r2SCAN+rVV10 with HSE06 band edges predicts that substitutional lead on the tungsten site in 2H-tungsten(IV) selenide (remark: spin-orbit coupling matters here, and is left out; a charge may not be stable) has a (+1/0) CTL above the VBM of 0.08 eV and a (+1/0) CTL below the CBM of 1.42 eV.